- bare (0001)-oriented cobalt surface, W atom (in Cl4W; bonded to 4 Cl, and to 4 Co of the surface) of the adsorbed product of the step WCl5 → WCl4* + Cl*, surface coverage 1.19 nm⁻²: r2SCAN+rVV10 (remark: the program warned about the relaxation's electronic state; the product may have lower forms) shortest bond length W-Cl 2.29 Å, longest bond length W-Cl 2.42 Å, shortest bond length W-Co (to the surface) 2.26 Å, longest bond length W-Co (to the surface) 3.01 Å, height above the adsorbate-free surface's top heavy atom 2.1 Å